cubic In$_2$O$_3$, (Mo$_{\mathrm{In}}$–Al$_{\mathrm{In}}$) defect complex, charge +1, spin 1, on the In site with 6 O at a mean 2.18 Å and the In site with 6 O at a mean 2.19 Å, about C1 symmetry, nucleus: In with 6 O at 2.12 to 2.26 Å, 3.3 Å from the atom with the most spin | PBEsol on HSE06 geometries (remark: not a gapped ground state in this method; the isotropic part lacks core polarization) | isotropic ¹¹⁵In hyperfine coupling a 198 MHz | axial ¹¹⁵In hyperfine coupling b (A∥ = a + 2b) 1.52 MHz